First-principles data

DFT (r2SCAN) predicts that C2 N5 Nb4 Ta3 (space group R3m) (pressurized to 12 GPa) has a calculated E_gap of 0.00 eV.
DFT-PBEsol gives As3 Cd2 I1 (space group C2/c) (+2% equibiaxial strain in (010)) a calculated lowest direct band-gap energy E_dir of 1.087 eV.
DFT (r2SCAN) gives Gd2S3-type Y2O3 (space group Pnma) (uniaxially strained by -2% along [010]) an E_strain of 5.290 meV/atom and a longitudinal stress in uniaxial tension (+) or compression (−) of -6.433 GPa.
rVV10 predicts that C6H8Al2O4 (space group P-1) (uniaxially strained by +2% along [001]) has an E_strain of 0.092 meV/atom and a longitudinal stress in uniaxial tension (+) or compression (−) of 0.140 GPa.
DFT-PBEsol gives Hf2Ti2NbN5 (space group R-3m) a D(E) averaged from about 0.2 eV below to about 0.2 eV above EF of 0.348 states/eV per atom.
DFT (r2SCAN) gives Ca4 S1 Sb2 (space group I4/mmm) a lattice parameter a of 5.143 Å, a c lattice constant of 16.37 Å, a theoretical density of 3.342 g cm⁻³ and an average nearest-neighbor distance of 2.810 Å.
SevenNet-0 (machine-learned potential) predicts that VMn3Se6 (space group R-3) (-0.8% biaxial strain in the (0001) plane) has a mean atomic volume of 20.6 Å3/atom.
DFT (r2SCAN) gives Al3 Co1 Hf1 Ni2 Zr2 (space group Amm2) (-1% equibiaxial strain in (001)) a d_max from Al to its first coordination shell of 3.000 Å and a lattice strain perpendicular to the (001) planes of 1.004 %.
SevenNet-l3i5 (machine-learned potential) predicts that Fe3PtNi2 (space group P3m1) has a lowest zone-centre optic mode frequency (negative when imaginary) of 36.82 cm-1.
PET-OMat-S (machine-learned potential) gives Sc2TiC2 (scandium titanium carbide) (space group C2/m) (remark: without LO-TO splitting) a highest optical phonon frequency at Γ of 637 cm-1.
hybrid DFT (HSE06) gives La10Ag8ZnAu intermetallic (space group I4/mmm) a D(E) averaged from about 0.4 eV below to about 0.4 eV above EF of 0.777 states/eV per atom.
DFT (r2SCAN) predicts that ordered Sc0.25In0.25Al0.5N (space group P4/mmm) (with the lattice vectors of ScInGa2N4) has a calculated lowest direct band-gap energy E_dir of 2.386 eV.